Simulation summary

With DFT (r2SCAN), we obtain for an O atom (bonded to 2 In and 1 Ga; 3.46 Å from the defect) at an O vacancy holding two H (charge +2; as one H on metal and a hydroxyl; the missing O was bonded to 3 In and 1 Ga; nearest metals In at 2.1 Å, Ga at 2.1 Å, In at 2.4 Å, In at 2.6 Å and In at 3.3 Å) in amorphous In-Ga-O with In:Ga = 2:1 (remark: such values missed their lab check; a learned potential made the glass) a ¹⁷O quadrupole coupling constant (C_Q) of 4.40 MHz and a quadrupolar asymmetry parameter ηQ of 0.36.
With r²SCAN with semicore states, we obtain for an O atom (bonded to 1 Ga and 2 Zn at 1.81 to 1.93 Å) in InGaZnO4 in a low-density amorphous state at 5.53 g/cm³ (undefected host, quenched structure no. 8) (remark: such values missed their lab check; a learned potential made the glass) a ¹⁷O quadrupole coupling constant (C_Q) of 4.33 MHz.
Calculations on the gas-phase dissociation TiCl3(NEtMe)⁺ → TiCl2(NEtMe) + Cl⁺ with ωB97M-V//ωB97X-D3(BJ) (remark: not checked against measurements; the ion is at best metastable) yield a ΔE_diss(0 K) of 8.31 eV.
Calculations on the reaction CHC* + O* → C2* + OH* on Mo(110) with RPBE//rev-vdW-DF2 yield an Ea relative to separately adsorbed reactants of 1.77 eV.
With r²SCAN + Boltzmann transport with a constant mean free path, we obtain for ZrNiP2 (space group P4/nmm) (r2SCAN structure) (remark: not checked against measurements) a transverse ordinary magnetoresistance Δρ/ρ0 (three-axis mean, B × mean free path = 100 T·nm) of 2.8 %, a transverse ordinary magnetoresistance Δρ/ρ0 (three-axis mean, B × mean free path = 1000 T·nm) of 76 %, a longitudinal orbital MR (three-axis average, field × mean free path = 100 T nm) of 1.7 % and a longitudinal orbital MR (three-axis average, field × mean free path = 1000 T nm) of 21 %.
Calculations on Mg-doped wurtzite ZnO with Mg on 50% of cation sites ((0001) film, -3% biaxial strain, one Zn24Mg24O48 SQS) with DFT-LDA (remark: the same calculation in r2SCAN+rVV10 missed its lab check) yield a high-frequency dielectric constant perpendicular to the c axis of 3.66 and an optical dielectric constant along the c-axis of 3.79.
Calculations on a surface O atom (bonded to 2 H and 2 La; donating an H bond to O, donating an H bond to S; 0.1 Å above the adsorbate-free surface's top heavy atom) beside reacted EtSH (split into C2H5S (on La) and H (on O)) on La2O3(0001) (hexagonal, hydroxylated, 10.0 OH/nm²) (adsorbed at an areal density of 0.83/nm²) with r²SCAN+rVV10 (remark: one of several forms of this termination; the surface is metastable, as it has a lower form; other products may be lower) yield a d_min(O–H) of 1.00 angstrom, a length of the longest oxygen–hydrogen bond of 1.01 angstrom, a d_min(O–La) of 2.58 angstrom, a length of the longest oxygen–lanthanum bond of 2.82 angstrom, a d(H···O) of the donated H-bond of 1.60 angstrom and a d(H···S) of the donated H-bond of 2.09 angstrom.
Calculations on the reaction O-H* + MoO2Br2 → O-MoOBr2(OH)* on a-Ta2O5 with an OH site density of 4.7 sites/nm² (1.27 nm² supercell) with rev-vdW-DF2//r²SCAN+rVV10 (remark: not checked against measurements; one patch of a glass that a learned potential made; other bonds change too; the slab has a lower form) yield a reaction energy from the separated reactants to the adsorbed products, with the surface annealed of -1.36 eV.